DFT results

When Ir2Y2Ba3O12 in Pn-3m, no. 224 is calculated with r2SCAN, the shear modulus G is 79 GPa and the Young's modulus E is 200 GPa.
We ran r²SCAN+rVV10 on SnCoNiCuS4 in P21, no. 4 and found that its total magnetic moment per atom is 0.00 μ_B/atom.